When Nb4TiN5 (I4/mmm) (+1% biaxial strain in the (100) plane, other dimensions held) is calculated with r²SCAN, the ΔE vs. the undeformed cell is 4.554 meV per atom and the half-trace of the in-plane stress tensor (compression negative) is 6.741 GPa.